DFT results

Crystal & System & Method & Remark & Result \\
\hline
non-crystalline In–Ga–Zn oxide with [In]:[Ga]:[Zn] = 10:1:1 & O atom (neighbours In at 2.10 Å (which has 6 O), In at 2.17 Å (7 O), In at 2.26 Å (6 O), In at 2.58 Å (6 O)), melt-quench model no. 2, without defects, 1 eV smearing, energy calibration from the experimental ZnO peak position & r2SCAN with a full core hole & such values missed their lab check; a learned potential made the glass & O K-edge XANES onset energy at σ = 0.25 Mb 531.35 eV; intensity-weighted mean energy of the O K-edge absorption (528–548 eV) 537.93 eV; oxygen K-edge absorption peak energy (1st of 2 peaks) 533.2 eV; E$_{peak}$ (O K-edge XAS, 2nd of 2 peaks) 538.0 eV \\
amorphous In-Ga-Zn oxide (In:Ga:Zn = 3:1:1) & hydroxyl's O at interstitial H (charge +1) & r2SCAN with half a core hole & such values missed their lab check; a learned potential made the glass; some sites include a lasting rearrangement of the glass & mean O K-edge absorption onset over 16 sites (cross-section threshold 0.25 Mb, 1 eV broadening, calibrated to the measured ZnO peak) 533.28 eV; min E$_{onset}$ of the O K edge (16 sites, σ$_{abs}$ = 0.25 Mb, broadening 1 eV, aligned to exp. ZnO peak) 532.70 eV; O K-edge XANES onset energy (maximum across 16 sites, 0.25 Mb cross-section criterion, 1 eV broadening, energy scale aligned with the measured ZnO peak) 534.10 eV; O K-edge onset std. dev. (1σ, 16 sites) 0.42 eV; O K-edge XAS centroid (528–548 eV, 1 eV broadening, calibrated to the measured ZnO peak, averaged over 16 sites) 539.85 eV; O K-edge absorption centroid (528–548 eV, 1 eV broadening, calibrated to the measured ZnO peak, minimum over 16 sites) 539.45 eV \\
amorphous InGaZnO4 & O atom (neighbours Ga at 1.85 Å (which has 4 O), Zn at 2.05 Å (5 O), In at 2.17 Å (5 O), In at 2.42 Å (5 O)), defect-free, quenched sample 6, 1 eV broadening, energy scale calibrated to ZnO's measured peak & r2SCAN with half a core hole & such values missed their lab check; a learned potential made the glass & O K-edge XANES onset energy at σ = 0.25 Mb 531.86 eV; intensity-weighted mean energy of the O K-edge absorption (528–548 eV) 538.73 eV; oxygen K-edge absorption peak energy (1st of 3 peaks) 535.2 eV; E$_{peak}$ (O K-edge XAS, 2nd of 3 peaks) 537.6 eV; O K-edge absorption peak energy (3rd of 3 peaks) 541.7 eV \\
am-Ga$_2$O$_3$ & O atom (of those within 4 Å) whose 1s level changes most at an O vacancy (charge +2) & r2SCAN with half a core hole & such values missed their lab check; a learned potential made the glass; some sites aren't minima in HSE06; some sites include a lasting rearrangement of the glass & mean O K-edge absorption onset over 16 sites (cross-section threshold 0.25 Mb, 1 eV broadening, calibrated to the measured ZnO peak) 532.84 eV; min E$_{onset}$ of the O K edge (16 sites, σ$_{abs}$ = 0.25 Mb, broadening 1 eV, aligned to exp. ZnO peak) 532.07 eV; O K-edge XANES onset energy (maximum across 16 sites, 0.25 Mb cross-section criterion, 1 eV broadening, energy scale aligned with the measured ZnO peak) 533.51 eV; O K-edge onset std. dev. (1σ, 16 sites) 0.36 eV; O K-edge XAS centroid (528–548 eV, 1 eV broadening, calibrated to the measured ZnO peak, averaged over 16 sites) 539.27 eV; O K-edge absorption centroid (528–548 eV, 1 eV broadening, calibrated to the measured ZnO peak, minimum over 16 sites) 538.92 eV \\
a-In-Ga-O (cation ratio In:Ga = 3:1) & O atom (neighbours In at 1.99 Å (which has 5 O), In at 2.06 Å (5 O), In at 2.17 Å (6 O)), melt-quench model no. 4, without defects, 1 eV smearing, energy calibration from the experimental ZnO peak position & r2SCAN with a full core hole & such values missed their lab check; a learned potential made the glass & O K-edge XANES onset energy at σ = 0.25 Mb 531.00 eV; intensity-weighted mean energy of the O K-edge absorption (528–548 eV) 538.36 eV; oxygen K-edge absorption peak energy (1st of 2 peaks) 533.2 eV; E$_{peak}$ (O K-edge XAS, 2nd of 2 peaks) 538.7 eV \\
non-crystalline In–Ga–Zn oxide with [In]:[Ga]:[Zn] = 1:3:2 & O atom (neighbours Zn at 1.94 Å (which has 4 O), In at 2.05 Å (6 O), Zn at 2.07 Å (6 O), Zn at 2.14 Å (5 O)), melt-quench model no. 2, without defects, 1 eV smearing, energy calibration from the experimental ZnO peak position & r2SCAN with a full core hole & such values missed their lab check; a learned potential made the glass & O K-edge XANES onset energy at σ = 0.25 Mb 531.81 eV; intensity-weighted mean energy of the O K-edge absorption (528–548 eV) 538.47 eV; oxygen K-edge absorption peak energy (1st of 3 peaks) 535.0 eV; E$_{peak}$ (O K-edge XAS, 2nd of 3 peaks) 539.2 eV; O K-edge absorption peak energy (3rd of 3 peaks) 546.1 eV \\
non-crystalline In–Ga–Zn oxide with [In]:[Ga]:[Zn] = 2:1:2 & O atom (neighbours In at 2.08 Å (which has 5 O), Ga at 2.11 Å (5 O), In at 2.18 Å (5 O), In at 2.25 Å (6 O)), melt-quench model no. 3, without defects, 1 eV smearing, energy calibration from the experimental ZnO peak position & LAK with a full core hole on r2SCAN geometries & such values missed their lab check; a learned potential made the glass & O K-edge XANES onset energy at σ = 0.25 Mb 531.39 eV; intensity-weighted mean energy of the O K-edge absorption (528–548 eV) 538.17 eV; oxygen K-edge absorption peak energy (1st of 2 peaks) 532.7 eV; E$_{peak}$ (O K-edge XAS, 2nd of 2 peaks) 540.0 eV \\
non-crystalline In–Ga–Zn oxide with [In]:[Ga]:[Zn] = 2:1:1 & O atom (neighbours Zn at 1.98 Å (which has 5 O), In at 2.02 Å (5 O), In at 2.15 Å (6 O); 3.02 Å from the defect) at an O vacancy (charge 0; the missing O was bonded to 2 In and 1 Ga; nearest metals Ga at 1.6 Å, In at 1.9 Å, In at 2.6 Å, Zn at 2.7 Å and Zn at 2.9 Å), 1 eV broadening, energies calibrated against the measured ZnO peak & r2SCAN with a full core hole & such values missed their lab check; a learned potential made the glass & O K-edge XANES onset energy at σ = 0.25 Mb 530.51 eV; intensity-weighted mean energy of the O K-edge absorption (528–548 eV) 538.68 eV; oxygen K-edge absorption peak energy (1st of 3 peaks) 533.4 eV; E$_{peak}$ (O K-edge XAS, 2nd of 3 peaks) 537.8 eV; O K-edge absorption peak energy (3rd of 3 peaks) 541.3 eV \\
non-crystalline In–Ga–Zn oxide with [In]:[Ga]:[Zn] = 1:2:1 & O atom (neighbours Ga at 1.87 Å (which has 4 O), In at 2.11 Å (5 O), In at 2.22 Å (6 O), In at 2.58 Å (4 O); 2.07 Å from the defect) at an O vacancy (charge 0; the missing O was bonded to 3 In and 1 Ga; nearest metals In at 1.3 Å, Ga at 2.0 Å, In at 2.4 Å, In at 2.5 Å and Zn at 3.1 Å), 1 eV broadening, energies calibrated against the measured ZnO peak & r2SCAN with a full core hole & such values missed their lab check; a learned potential made the glass & O K-edge XANES onset energy at σ = 0.25 Mb 531.79 eV; intensity-weighted mean energy of the O K-edge absorption (528–548 eV) 538.40 eV; oxygen K-edge absorption peak energy (1st of 3 peaks) 533.4 eV; E$_{peak}$ (O K-edge XAS, 2nd of 3 peaks) 537.4 eV; O K-edge absorption peak energy (3rd of 3 peaks) 540.0 eV \\
non-crystalline In–Ga–Zn oxide with [In]:[Ga]:[Zn] = 1:1:4 & O atom (of a hydroxyl; neighbours Zn at 2.01 Å (which has 4 O), Zn at 2.09 Å (5 O), In at 2.21 Å (6 O); H at 0.974 Å; 0.97 Å from the defect) at interstitial H (charge +1; as a hydroxyl; nearest metals Zn at 2.3 Å, Zn at 2.5 Å, Zn at 2.5 Å, In at 2.6 Å and Ga at 2.7 Å), 1 eV broadening, energies calibrated against the measured ZnO peak & r2SCAN with a full core hole & such values missed their lab check; a learned potential made the glass & O K-edge XANES onset energy at σ = 0.25 Mb 533.77 eV; intensity-weighted mean energy of the O K-edge absorption (528–548 eV) 539.49 eV; oxygen K-edge absorption peak energy (1st of 2 peaks) 537.1 eV; E$_{peak}$ (O K-edge XAS, 2nd of 2 peaks) 545.0 eV \\
non-crystalline In–Ga–Zn oxide with [In]:[Ga]:[Zn] = 1:3:6 & O atom (neighbours Ga at 1.83 Å (which has 4 O), Zn at 1.89 Å (4 O), Zn at 1.95 Å (4 O)), melt-quench model no. 2, without defects, 1 eV smearing, energy calibration from the experimental ZnO peak position & r2SCAN with half a core hole & such values missed their lab check; a learned potential made the glass & O K-edge XANES onset energy at σ = 0.25 Mb 532.37 eV; intensity-weighted mean energy of the O K-edge absorption (528–548 eV) 539.04 eV; oxygen K-edge absorption peak energy (1st of 3 peaks) 535.9 eV; E$_{peak}$ (O K-edge XAS, 2nd of 3 peaks) 538.2 eV; O K-edge absorption peak energy (3rd of 3 peaks) 546.9 eV \\
non-crystalline In–Ga–Zn oxide with [In]:[Ga]:[Zn] = 3:1:2 & O atom (neighbours Ga at 1.90 Å (which has 4 O), Zn at 1.96 Å (3 O), Zn at 2.08 Å (4 O), In at 2.26 Å (5 O); 2.98 Å from the defect) at an O vacancy (charge +2; the missing O was bonded to 1 In and 2 Zn; nearest metals Zn at 2.2 Å, In at 2.6 Å, Zn at 2.9 Å, Zn at 3.2 Å and In at 3.2 Å), 1 eV broadening, energies calibrated against the measured ZnO peak & r2SCAN with half a core hole & such values missed their lab check; a learned potential made the glass & O K-edge XANES onset energy at σ = 0.25 Mb 532.43 eV; intensity-weighted mean energy of the O K-edge absorption (528–548 eV) 538.55 eV; oxygen K-edge absorption peak energy (1st of 2 peaks) 534.6 eV; E$_{peak}$ (O K-edge XAS, 2nd of 2 peaks) 537.1 eV \\
a-In-Zn-O (cation ratio In:Zn = 1:1) & O atom (neighbours In at 2.11 Å (which has 5 O), In at 2.18 Å (5 O), In at 2.28 Å (5 O), In at 2.46 Å (6 O)), melt-quench model no. 3, without defects, 1 eV smearing, energy calibration from the experimental ZnO peak position & r2SCAN with half a core hole & such values missed their lab check; a learned potential made the glass & O K-edge XANES onset energy at σ = 0.25 Mb 531.29 eV; intensity-weighted mean energy of the O K-edge absorption (528–548 eV) 537.72 eV; oxygen K-edge absorption peak energy (1st of 2 peaks) 535.3 eV; E$_{peak}$ (O K-edge XAS, 2nd of 2 peaks) 544.4 eV \\
a-In-Ga-O (cation ratio In:Ga = 1:1) & O atom (neighbours Ga at 1.86 Å (which has 5 O), Ga at 1.86 Å (4 O), In at 2.26 Å (6 O), In at 2.53 Å (7 O)), melt-quench model no. 4, without defects, 1 eV smearing, energy calibration from the experimental ZnO peak position & r2SCAN with a full core hole & such values missed their lab check; a learned potential made the glass & O K-edge XANES onset energy at σ = 0.25 Mb 532.49 eV; intensity-weighted mean energy of the O K-edge absorption (528–548 eV) 538.73 eV; oxygen K-edge absorption peak energy (1st of 3 peaks) 534.5 eV; E$_{peak}$ (O K-edge XAS, 2nd of 3 peaks) 536.0 eV; O K-edge absorption peak energy (3rd of 3 peaks) 541.5 eV \\
non-crystalline In–Ga–Zn oxide with [In]:[Ga]:[Zn] = 5:1:3 & O atom (of a hydroxyl; neighbours Ga at 1.90 Å (which has 4 O), Zn at 1.99 Å (4 O); H at 0.966 Å; 0.97 Å from the defect) at interstitial H (charge +1; as a hydroxyl; nearest metals Ga at 2.4 Å, Zn at 2.5 Å, Zn at 2.6 Å, Zn at 3.1 Å and Ga at 3.2 Å), 1 eV broadening, energies calibrated against the measured ZnO peak & r2SCAN with half a core hole & such values missed their lab check; a learned potential made the glass; includes a lasting rearrangement of the glass & O K-edge XANES onset energy at σ = 0.25 Mb 534.35 eV; intensity-weighted mean energy of the O K-edge absorption (528–548 eV) 540.23 eV; oxygen K-edge absorption peak energy (1st of 2 peaks) 538.0 eV; E$_{peak}$ (O K-edge XAS, 2nd of 2 peaks) 545.6 eV \\
a-In-Zn-O (cation ratio In:Zn = 1:3) & O atom (neighbours Zn at 1.94 Å (which has 5 O), Zn at 1.99 Å (4 O), Zn at 2.00 Å (4 O), Zn at 2.01 Å (4 O)), melt-quench model no. 3, without defects, 1 eV smearing, energy calibration from the experimental ZnO peak position & r2SCAN with half a core hole & such values missed their lab check; a learned potential made the glass & O K-edge XANES onset energy at σ = 0.25 Mb 532.09 eV; intensity-weighted mean energy of the O K-edge absorption (528–548 eV) 538.66 eV; oxygen K-edge absorption peak energy (1st of 2 peaks) 536.2 eV; E$_{peak}$ (O K-edge XAS, 2nd of 2 peaks) 542.9 eV \\
amorphous In-Ga-Zn oxide (In:Ga:Zn = 4:1:1) & O atom (neighbours Ga at 1.96 Å (which has 4 O), Zn at 2.01 Å (4 O), In at 2.05 Å (4 O); 1.81 Å from the defect) at an O vacancy (charge +2; the missing O was bonded to 3 In and 1 Ga; nearest metals Ga at 1.6 Å, In at 2.1 Å, In at 2.5 Å, In at 2.8 Å and In at 3.3 Å), 1 eV broadening, energy scale calibrated to ZnO's measured peak & LAK with a full core hole on r2SCAN geometries & such values missed their lab check; a learned potential made the glass & O K-edge XANES onset energy at σ = 0.25 Mb 531.07 eV; intensity-weighted mean energy of the O K-edge absorption (528–548 eV) 538.53 eV; oxygen K-edge absorption peak energy (1st of 4 peaks) 533.7 eV; E$_{peak}$ (O K-edge XAS, 2nd of 4 peaks) 538.5 eV; O K-edge absorption peak energy (3rd of 4 peaks) 542.4 eV; O K-edge XANES peak energy (peak 4 of 4) 546.1 eV \\